First-principles data

formula & symmetry & case & method & remark & result \\
\hline
wurtzite AlN & P63mc & Ca on Al's site next to a vacancy of N, net spin 1 μB at charge +1 and 0 μB at charge 0 & r2SCAN & such values missed their lab check & relaxation energy (charge +1, from the geometry of charge 0) 1.09 eV; Huang Rhys factor (charge +1, from the geometry of charge 0) 37; effective phonon energy (charge +1, along the +1/0 configuration coordinate) 26 meV; relaxation energy (charge 0, from the geometry of charge +1) 1.30 eV; Huang Rhys factor (charge 0, from the geometry of charge +1) 33; effective phonon energy (charge 0, along the +1/0 configuration coordinate) 35 meV \\
α-quartz SiO₂ & - & (Hf_Si + Fᵢ) complex, total magnetic moment 0 μB for q = +1 and 1 μB for q = 0, metastable configuration at q = 0 & r2SCAN & it has rearranged away from the named sites; the same atoms are lower as another defect; one charge would lose its carrier to a band; from an extrapolated curve; such values missed their lab check & relaxation energy (charge +1, from the geometry of charge 0) 1.59 eV; relaxation energy (charge 0, from the geometry of charge +1) 6.46 eV \\
hexagonal La₂O₃ & P3̄m1 & substitutional vanadium on the lanthanum site, total magnetization (μB): 0 for q = +2, 1 for q = +1 & HISS & such values missed their lab check & relaxation energy (charge +2, from the geometry of charge +1) 1.50 eV; Huang Rhys factor (charge +2, from the geometry of charge +1) 39; effective phonon energy (charge +2, along the +2/+1 configuration coordinate) 35 meV; relaxation energy (charge +1, from the geometry of charge +2) 1.53 eV; Huang Rhys factor (charge +1, from the geometry of charge +2) 40; effective phonon energy (charge +1, along the +2/+1 configuration coordinate) 35 meV \\
c-Si & - & (Pt_Si + S_Si) complex, total magnetization (μB): 0 for q = +2, 1 for q = +1 & r2SCAN & such values missed their lab check & relaxation energy (charge +2, from the geometry of charge +1) 0.09 eV; Huang Rhys factor (charge +2, from the geometry of charge +1) 4.4; effective phonon energy (charge +2, along the +2/+1 configuration coordinate) 22 meV; relaxation energy (charge +1, from the geometry of charge +2) 0.08 eV; Huang Rhys factor (charge +1, from the geometry of charge +2) 3.6; effective phonon energy (charge +1, along the +2/+1 configuration coordinate) 21 meV \\
monoclinic HfO₂ & P2₁/c & (W_Hf + Hᵢ) complex, total magnetic moment 2 μB for q = -1 and 1 μB for q = -2, metastable configuration at q = -1 & r2SCAN & from an extrapolated curve; such values missed their lab check & relaxation energy (charge -2, from the geometry of charge -1) 1.09 eV; Huang Rhys factor (charge -2, from the geometry of charge -1) 41 \\
cubic diamond (C) & - & (Al_C + Va_C) complex, total magnetization (μB): 1 for q = -2, 0 for q = -3 & DD-r2SCAN & an unsure charge correction; such values missed their lab check & relaxation energy (charge -2, from the geometry of charge -3) 0.06 eV; Huang Rhys factor (charge -2, from the geometry of charge -3) 0.65; effective phonon energy (charge -2, along the -2/-3 configuration coordinate) 93 meV; relaxation energy (charge -3, from the geometry of charge -2) 0.06 eV; Huang Rhys factor (charge -3, from the geometry of charge -2) 0.65; effective phonon energy (charge -3, along the -2/-3 configuration coordinate) 94 meV \\
hexagonal BN & - & Al_B defect, total magnetization (μB): 0 for q = 0, 1 for q = -1 & HSE06 & one charge is never the lowest (negative U); from an extrapolated curve; such values missed their lab check & relaxation energy (charge -1, from the geometry of charge 0) 1.14 eV \\
InGaZnO4 & P2/m & W on In's site next to interstitial O, with its cations ordered, on the In site with 6 O neighbours at a mean 2.19 Å, net spin 0 μB at charge +3 and 1 μB at charge +2, in a metastable form at charge +2 & r2SCAN & one charge is never the lowest (negative U); from an extrapolated curve; such values missed their lab check & relaxation energy (charge +2, from the geometry of charge +3) 0.83 eV; Huang Rhys factor (charge +2, from the geometry of charge +3) 35 \\
4H-SiC & P6₃mc & (Si_C + Fᵢ) complex, at a cubic (k) C lattice site, total spin moment 0 μB in the +3 charge state and 1 μB in the +2 charge state & DD-r2SCAN & one charge is never the lowest (negative U); from an extrapolated curve; such values missed their lab check & relaxation energy (charge +2, from the geometry of charge +3) 1.49 eV; Huang Rhys factor (charge +2, from the geometry of charge +3) 37 \\
monoclinic ZrO₂ & - & Ag_Zr defect, total magnetization (μB): 0 for q = -1, 1 for q = -2 & HISS & such values missed their lab check & relaxation energy (charge -1, from the geometry of charge -2) 1.33 eV; Huang Rhys factor (charge -1, from the geometry of charge -2) 36; effective phonon energy (charge -1, along the -1/-2 configuration coordinate) 32 meV; relaxation energy (charge -2, from the geometry of charge -1) 1.39 eV; Huang Rhys factor (charge -2, from the geometry of charge -1) 42; effective phonon energy (charge -2, along the -1/-2 configuration coordinate) 29 meV \\
wurtzite GaN & P6₃mc & (F_N + Hᵢ) complex, total magnetization (μB): 0 for q = +3, 1 for q = +2 & HISS & one charge is never the lowest (negative U); the pair isn't bound at some charges; such values missed their lab check & relaxation energy (charge +3, from the geometry of charge +2) 1.37 eV \\
bixbyite Y₂O₃ & - & Ge_Y defect, Y site with 6 O ligands, mean bond length 2.28 Å, net spin moment 1 μB when the charge is -2 and 0 μB when it is -3 & HSE06 & such values missed their lab check & relaxation energy (charge -2, from the geometry of charge -3) 0.92 eV; Huang Rhys factor (charge -2, from the geometry of charge -3) 22; effective phonon energy (charge -2, along the -2/-3 configuration coordinate) 34 meV; relaxation energy (charge -3, from the geometry of charge -2) 0.90 eV; Huang Rhys factor (charge -3, from the geometry of charge -2) 22; effective phonon energy (charge -3, along the -2/-3 configuration coordinate) 34 meV \\